1. orthorhombic intermetallic In₃LaY₂Ga₃ (Amm2, #38): r²SCAN crystallographic density Dx 6.712 g/cm³, avg. NN distance rNN 2.858 Å, cell parameter a 4.427 Å, b lattice parameter 13.13 Å, c 7.411 Å, average bond length from Y to its 11 closest atoms 3.281 Å
2. orthorhombic intermetallic BaZn₂AlGa₄ (Immm, #71): r²SCAN crystallographic density Dx 5.954 g/cm³, avg. NN distance rNN 2.673 Å, cell parameter a 4.295 Å, b lattice parameter 7.156 Å, c 10.42 Å, average bond length from Al to its 2 closest atoms 2.553 Å
3. InAu3Sb (Pmmn): r²SCAN crystallographic density Dx 12.82 g/cm³, avg. NN distance rNN 2.808 Å, cell parameter a 3.930 Å, b lattice parameter 5.638 Å, c 9.676 Å, average bond length from Sb to its 8 closest atoms 2.973 Å
4. Ca2Ag3AuGe2S4Se4 (P2): HSE06 crystallographic density Dx 4.924 g/cm³, avg. NN distance rNN 2.396 Å, cell parameter a 6.758 Å, b lattice parameter 7.224 Å, c 8.238 Å, β (conventional cell) 93.54 °
5. monoclinic HgCd₂SSeTe (C2, #5): r²SCAN crystallographic density Dx 6.158 g/cm³, avg. NN distance rNN 2.646 Å, cell parameter a 6.221 Å, b lattice parameter 18.48 Å, c 6.231 Å, β (conventional cell) 90.05 °
6. orthorhombic intermetallic BaNi₂Zn₃ (Cmcm, #63): r²SCAN crystallographic density Dx 7.030 g/cm³, avg. NN distance rNN 2.588 Å, cell parameter a 10.50 Å, b lattice parameter 7.853 Å, c 5.167 Å, average bond length from Ba to its 21 closest atoms 3.514 Å
7. cubic intermetallic V₁₂IrRh₃ (Fm-3, #202): r²SCAN crystallographic density Dx 8.591 g/cm³, avg. NN distance rNN 2.447 Å, cell parameter a 9.509 Å, average bond length from Ir to its 12 closest atoms 2.656 Å, average bond length from Rh to its 12 closest atoms 2.659 Å
8. monoclinic ordered Zn₁.₅Cd₀.₅GePbAs₄ (C2, #5): r²SCAN crystallographic density Dx 6.033 g/cm³, avg. NN distance rNN 2.493 Å, cell parameter a 8.337 Å, b lattice parameter 11.62 Å, c 8.338 Å, β (conventional cell) 90.00 °
9. La6C2BiSb (Fm-3m): r²SCAN crystallographic density Dx 6.990 g/cm³, avg. NN distance rNN 2.819 Å, cell parameter a 10.41 Å, average bond length from Sb to its 12 closest atoms 3.682 Å, average bond length from Bi to its 12 closest atoms 3.682 Å
10. monoclinic ordered Hf₃.₅Zr₀.₅SiC₂ (Cm, #8): r²SCAN crystallographic density Dx 11.04 g/cm³, avg. NN distance rNN 2.334 Å, cell parameter a 11.12 Å, b lattice parameter 3.381 Å, β (conventional cell) 90.02 °, average bond length from Zr to its 2 closest atoms 2.295 Å
11. orthorhombic GaAl₂Zn₂AuY₃ (Amm2, #38): r²SCAN crystallographic density Dx 6.567 g/cm³, avg. NN distance rNN 2.786 Å, cell parameter a 4.262 Å, b lattice parameter 12.12 Å, c 7.033 Å, average bond length from Al to its 12 closest atoms 3.040 Å
12. Cs3RbSc4S8 (R3m): HSE06 crystallographic density Dx 3.737 g/cm³, avg. NN distance rNN 2.803 Å, cell parameter a 7.725 Å, c 23.74 Å, average bond length from Cs to its 13 closest atoms 3.664 Å, average bond length from Rb to its 13 closest atoms 3.655 Å
13. monoclinic ordered Hf₀.₇₅Zr₀.₂₅IrSn (Pm, #6): r²SCAN crystallographic density Dx 13.34 g/cm³, avg. NN distance rNN 2.719 Å, cell parameter a 6.926 Å, b lattice parameter 4.261 Å, c 7.890 Å, β (conventional cell) 90.15 °
14. CsKSc2Te4 (C2/m): r²SCAN crystallographic density Dx 4.617 g/cm³, avg. NN distance rNN 3.131 Å, cell parameter a 34.95 Å, b lattice parameter 4.335 Å, c 7.504 Å, β (conventional cell) 102.3 °
15. Ir6Rh6TiAl3 (Fmm2): r²SCAN crystallographic density Dx 14.16 g/cm³, avg. NN distance rNN 2.676 Å, cell parameter a 7.627 Å, b lattice parameter 7.637 Å, c 15.30 Å, average bond length from Al to its 12 closest atoms 2.699 Å
16. monoclinic ordered Cu₂SiSe₂.₅S₀.₅ (Cm, #8): HSE06 crystallographic density Dx 4.990 g/cm³, avg. NN distance rNN 2.284 Å, cell parameter a 6.706 Å, b lattice parameter 11.59 Å, c 6.315 Å, β (conventional cell) 90.58 °
17. cubic SrPb₃O₄ (strontium lead oxide) (Pm-3m, #221): r²SCAN crystallographic density Dx 9.136 g/cm³, avg. NN distance rNN 2.600 Å, cell parameter a 5.199 Å, average bond length from Sr to its 6 closest atoms 2.600 Å, average bond length from Pb to its 6 closest atoms 2.600 Å
18. orthorhombic intermetallic TaTi₅WCo₅ (Imm2, #44): PBEsol crystallographic density Dx 9.316 g/cm³, avg. NN distance rNN 2.534 Å, cell parameter a 4.234 Å, b lattice parameter 12.60 Å, c 6.006 Å, average bond length from Ti to its 14 closest atoms 2.756 Å
19. Pt2Co4NiIr3Al10 (Cm): PBEsol crystallographic density Dx 10.05 g/cm³, avg. NN distance rNN 2.487 Å, cell parameter a 17.11 Å, b lattice parameter 4.169 Å, c 7.145 Å, β (conventional cell) 97.05 °
20. RuOs2P12 (P-1): r²SCAN crystallographic density Dx 6.050 g/cm³, avg. NN distance rNN 2.209 Å, cell parameter a 4.726 Å, b lattice parameter 7.172 Å, c 7.563 Å, average bond length from Os to its 6 closest atoms 2.379 Å
21. orthorhombic intermetallic Fr₃RbCu₃Ag (Fmmm, #69): r²SCAN crystallographic density Dx 5.324 g/cm³, avg. NN distance rNN 3.703 Å, cell parameter a 8.703 Å, b lattice parameter 12.33 Å, c 24.48 Å, average bond length from Ag to its 8 closest atoms 3.772 Å
22. cubic Ti₆AlSnC₂ (titanium aluminum tin carbide) (Fm-3m, #225): r²SCAN crystallographic density Dx 5.128 g/cm³, avg. NN distance rNN 2.273 Å, cell parameter a 8.396 Å, average bond length from Al to its 12 closest atoms 2.968 Å, average bond length from Sn to its 12 closest atoms 2.968 Å
23. orthorhombic ordered Sr₂Al₁.₅Ga₁.₅ (Amm2, #38): r²SCAN crystallographic density Dx 3.650 g/cm³, avg. NN distance rNN 2.892 Å, cell parameter a 4.394 Å, b lattice parameter 4.843 Å, c 27.39 Å, average bond length from Ga to its 2 closest atoms 2.530 Å
24. hexagonal GaAl₃CoRuSc₃ (P-6, #174): r²SCAN crystallographic density Dx 4.942 g/cm³, avg. NN distance rNN 2.597 Å, cell parameter a 7.320 Å, c 3.226 Å, average bond length from Ga to its 4 closest atoms 2.747 Å, average bond length from Al to its 4 closest atoms 2.626 Å